Calculated properties

[MACE-MPA-0 (machine-learned potential)] silver rhodium chloride (Ag2RhCl6) (R-3), neutral vacant silver site (VAg), 36-atom simulation cell, with respect to the elemental phases (remark: doubtful: it includes the strain energy of another functional's geometry): formation energy = 1.17 eV